We ran HSE06 on BaCuScTe3 (#11) and found that its calculated smallest direct gap is 0.893 eV.